Within PET-MAD-S 1.6 (machine-learned potential), orthorhombic LiScTe2 (Imm2, No. 44) is found to have a total-energy difference E − E(ordered P-3m1) of 43.73 meV per atom.
Within DFT (LDA), rhombohedral CdMn3Se2Te2 (R3m, No. 160) (remark: not the ground state) is found to have a net magnetization of 1.85 Bohr magnetons per atom.
Within optB88-vdW, rhombohedral Ge2BiNbO6 (R3, No. 146) (remark: doubtful: it includes the strain energy of another functional's geometry) is found to have an E_f of -1.75 eV per atom.
monoclinic C10H8N6 (P2_1, No. 4) (at a pressure of 1 GPa) was studied in r2SCAN+D3(BJ), where its electron effective mass equals 5.29 m0.
Within DFT-HSE06, tetragonal Rb2CdGeSe4 (I-4, No. 82) (I-4 ordering, 100% unlike pairs) is found to have a computed bandgap of 2.50 eV.
Within DFT-PBEsol, Pb4HgS5 (R-3m) is found to have an E_f of -0.44 eV per atom.
Co3AgAl4 (Im-3m) was studied in MACE-MPA-0 (machine-learned potential), where its lowest Γ-point phonon frequency excluding acoustic modes (imaginary reported as negative) equals 109.3 cm⁻¹.
orthorhombic LaRhSi2 (Cmcm, No. 63) was studied in vdW-DF3-opt2, where its average DOS within approximately ±0.2 eV of the Fermi level equals 0.551 states/eV per atom.
PbO (P4/nmm) was studied in r2SCAN+rVV10, where its elastic constant C44 equals 6.79 GPa and its polycrystalline Poisson's ratio ν (Hill average) equals 0.282.
cubic Ba2AlSbO6 (Fm-3m, No. 225) was studied in MS2 (remark: doubtful: it includes the strain energy of another functional's geometry), where its E_f equals -2.54 eV per atom.
tetragonal PtCuAl6 (P4/mmm, No. 123) was studied in PET-OMat-S (machine-learned potential), where its volume per atom equals 15.3 Å^3/atom.
tetragonal Pd4Ag2ZnHg (P4/mmm, No. 123) was studied in DFT-r2SCAN, where its lattice constant a equals 4.263 Å, its lattice constant c equals 7.025 Å, its density equals 11.80 g/cm^3 and its mean distance to the closest neighbouring atom equals 2.740 Å.